Formula & System & Method & Remark & Result \\
\hline
Cl/Si(110) & reaction SiH4(g) + Cl* → H* + SiH3Cl(g) (exchange with a surface group; the two bonds swap partners) at a surface Si atom, 1.25 nm² supercell & rev-vdW-DF2//r²SCAN+rVV10 & not checked against measurements; includes the strain of a crowded layer & activation barrier (from the adsorbed state) 2.20 eV; transition-state energy (relative to the separated reactants) 2.03 eV; reverse barrier (from the adsorbed products) 2.74 eV; overall barrier (largest rise from any state to a later one, desorption included) 2.20 eV \\
SiOCH, modeled as methylated amorphous SiO2 with 2.8 Si-CH3 and 1.4 OH per nm² & reaction O-H* + SiHCl3 → O-SiHCl2* + HCl, surface cell area 1.45 nm² & optB88-vdW//r²SCAN+rVV10 & r2SCAN+rVV10 missed its lab check on barriers; a higher saddle may lie on the way; one patch of a glass that a learned potential made; the slab may have a lower form & activation barrier (from the adsorbed state) 0.96 eV; transition-state energy (relative to the separated reactants) 0.31 eV \\